{"formula": "triclinic YIn2Ga9N12", "sg": "P1", "case": "biaxially strained by +1.5% in the (010) plane", "xc": "GGA-PBE", "computed band gap [eV]": 1.05}
{"formula": "tetragonal YGaN2", "sg": "P-4m2", "case": "uniaxially strained by +0.75% along [001]", "xc": "GGA-PBE", "computed band gap [eV]": 0.40}